Computed values

compound  symmetry  system  theory  remark  result
SnGeTeSe  Cm  2 + 2 superlattice  PET-MAD-S 1.6 (machine-learned potential)  -  bulk modulus 28 GPa
InGaSe2  -  nanosheet, 180°-twisted bilayer with Se in the hollow position  PBEsol+D3(BJ)  doubtful  VBM depth below vacuum 5.20 eV
In2SeS  -  nanosheet, 180°-twisted bilayer with Se in the hollow position  PBE+D2  doubtful  VBM depth below vacuum 6.03 eV
In4Sb3As  Cm, #8  -  PBE  -  formation enthalpy -0.13 eV per atom